DFT results

| crystal | symmetry | system | theory | remark | result |
|---|---|---|---|---|---|
| zinc-blende GaSb | F-43m | interstitial H, charge +1, C3v symmetry, local vibrational mode: the highest of 2, mainly a stretch of Sb-H | HSE06 at r²SCAN's lattice | rough, as the stretch pulls hard on its neighbours | harmonic frequency calculated in the 64-atom host supercell with one k-point 1803 cm⁻¹ |
| cubic Si (silicon) | Fd3̄m, cubic | Si-site Mn at a perfect (undissociated) screw dislocation, Burgers vector 1/2⟨110⟩, line along ⟨110⟩, core structure: glide set, reconstructed with a double period, one defect per 15.4 Å of line | r2SCAN | - | nearest-neighbour distance of Mn in the bulk, charge state 0 2.41 Å; net charge on the manganese atom from Löwdin population analysis, for the bulk defect with total charge 0 0.85 e; Hirshfeld magnetic moment of Mn in the bulk in charge state 0 3.49 μ_B; defect-induced volume change upon relaxation in the bulk, charge 0 2.8 Å^3 |